According to OFR2, Sn$_{Ti}$ (site 3 of 3) in Ga$_2$Ti$_5$N$_3$ [#166] (Sn doping level: 5%) has a near-Fermi-level density of states (DOS, window half-width ≈ 0.4 eV) of 0.454 states/eV per atom.
According to r2SCAN, In$_3$BP$_4$ [#25] has a bulk modulus of 78 GPa.
According to MACE-MPA-0 (machine-learned potential), Pb$_{Al}$ (site 1 of 3) in Al$_8$CoHf$_2$ [#65] (site fraction 1/24) has a substitutional energy of 1.8 eV.
At the HSE06 level, CuAgCdSiTe4 [C2] shows a mixing enthalpy with respect to I$\bar{4}$2m Cu$_2$CdSiTe$_4$ and I$\bar{4}$2m Ag$_2$CdSiTe$_4$ of 1.893 meV atom⁻¹.
At the PBEsol level, Zr$_6$Si$_2$O$_{15}$F [#8] (large pair separation) (remark: doubtful: the reference from which the result counts may be unsound) shows a pair association energy (negative favors association) of -0.909 eV.
According to r2SCAN, a (0001)-cut slab of Cu$_2$IrMg$_4$ (~14 Å thick, indexed on the ordered crystal's axes, outermost Mg replaced by Al) has a near-Fermi-level density of states (DOS, window half-width ≈ 0.2 eV) of 0.444 states/eV per atom.
According to r2SCAN, Si$_{Au}^{0}$ in In$_2$AuBaSi [#107] (25-atom host supercell) has a near-Fermi-level density of states (DOS, window half-width ≈ 0.4 eV) of 0.307 states/eV per atom.
According to PBEsol, NbTiCAs [#187] has a unit cell dimension a of 3.235 angstrom, a cell length c of 11.86 angstrom, a density of 7.033 g/cc, an average distance from each atom to its closest neighbor of 2.287 angstrom and a shortest interatomic contact of 2.158 angstrom.
At the WC level, Pt$_6$CrV [#123] shows a magnetization M of 0.5 Bohr magnetons per atom.
According to EAM (force field), the (110) surface of NiAu4 [I4/m] (8.9 Å film) has a surface formation energy of 1.3 J/m².
According to PBEsol, the (0001) Sn$_4$Pt$_2$Mn surface [#166] (9.1 Å slab) has a near-Fermi-level density of states (DOS, window half-width ≈ 0.2 eV) of 0.451 states/eV per atom, a near-E$_F$ spin polarization of 20.90 % and a largest on-site spin moment of 3.443 μB.
According to PBEsol, In substituting for Si in NiSi [Pmmn] (1 in 16) has a near-Fermi-level density of states (DOS, window half-width ≈ 0.4 eV) of 0.269 states/eV per atom.
At the PBEsol level, Pb$_{In}$ (next to 4 Ca, 2 Ga and 6 In) in GaIn$_5$Ca$_2$ [#139] (site fraction 1/20) shows a near-Fermi-level density of states (DOS, window half-width ≈ 0.4 eV) of 0.486 states/eV per atom.
At the HSE06 level, Mn$_{Ni}$ in Ni$_2$HfSi$_2$ [#139] (site fraction 1/10) shows a near-Fermi-level density of states (DOS, window half-width ≈ 0.4 eV) of 0.344 states/eV per atom.
At the HISS level, Al substituting for Ge in IrNiGe2Si2 [R-3m] (1 in 8) shows a near-Fermi-level density of states (DOS, window half-width ≈ 0.4 eV) of 0.201 states/eV per atom.
At the r2SCAN level, Va$_{Ni}^{0}$ in Zn$_5$Ag$_2$Ni [#139] (32 atoms per supercell, pure elements as reference) shows an energy of formation of 0.8 eV.
At the r²SCAN+D3(BJ) level, the (100) surface of NbVB [I4/mmm] (9.9 Å film) shows a near-Fermi-level density of states (DOS, window half-width ≈ 0.2 eV) of 0.626 states/eV per atom.
According to HSE06, Zn2ZrTi2SnO10 [Cm] (remark: doubtful) has an average electron effective mass of 3.72 m₀.
At the PET-MAD-S 1.6 (machine-learned potential) level, Lu substituting for Y (next to 3 P and 3 Te) in Y8P3Te4Se [R-3m] (1 in 16) shows a substitutional energy of 0.3 eV.
According to r2SCAN, Au$_{Ti}$ in anti-CdI2-type dititanium oxide (Au doping level: 25%) has a near-Fermi-level density of states (DOS, window half-width ≈ 0.4 eV) of 0.591 states/eV per atom.
According to SOGGA, Y$_3$NdS$_6$ [#11] has a magnetization M of 0.3 Bohr magnetons per atom.
At the PBEsol level, a neutral Cu-on-Pt antisite in PtCu2Al [I-4m2] (32-atom cell) shows a near-Fermi-level density of states (DOS, window half-width ≈ 0.4 eV) of 0.350 states/eV per atom.
At the PBEsol level, Ba6IrPtAu2 [R3] shows a near-Fermi-level density of states (DOS, window half-width ≈ 0.4 eV) of 0.635 states/eV per atom, an isotropic shear modulus μ (Hill approximation) of 9.70 GPa, a Young's modulus (Voigt–Reuss–Hill average) of 26.08 GPa, an elastic stiffness c11 of 38.53 GPa, an elastic stiffness c12 of 22.03 GPa and an elastic stiffness c13 of 23.25 GPa.
At the CAM-B3LYP level, Sb$_{Si}$ in InSiS$_3$ [#162] (site fraction 1/6) (remark: doubtful) shows a calculated largest spacing between adjacent energy levels near the Fermi level of 2.846 eV.
According to HSE06, Ge$_{Ga}$ in Ga$_2$Zn$_5$La [#71] (site fraction 1/8) has a near-Fermi-level density of states (DOS, window half-width ≈ 0.4 eV) of 0.222 states/eV per atom.
According to LDA, the (100) PtRh$_2$Ru surface [#139] (9.5 Å slab) has a work function of 5.4 eV.
According to HSE06, the (101) Ru$_3$HfSc$_2$ surface [#123] (12.1 Å slab) has a work function of 3.5 eV.
At the HISS level, Ir$_{i}^{0}$ in In$_3$AgPdIrY$_3$ [#143] (27-atom host supercell) shows a near-Fermi-level density of states (DOS, window half-width ≈ 0.4 eV) of 0.398 states/eV per atom.
According to LDA, a neutral Al-on-Pt antisite (next to 1 Al, 2 Ge, 4 Pt and 4 Sc) in Sc2Pt4AlGe [Amm2] (24-atom cell, from the pure elements) (remark: doubtful: it includes the strain energy of another functional's geometry) has an energy of formation of 0.9 eV.
At the r2SCAN level, the (100) MoTa$_3$ surface [#12] (13.8 Å slab) shows a calculated band-gap energy of 0.0 eV.
At the LDA level, a neutral Pd vacancy in SrPd4Si2 [P42/mnm] (28-atom cell, from the pure elements) (remark: doubtful: it includes the strain energy of another functional's geometry) shows an energy of formation of 2.3 eV.
At the PBEsol level, the (101) surface of Rb2PdBr4Cl2 [I4/mmm] (11.8 Å film) shows an ionization potential (IP) of 6.0 eV.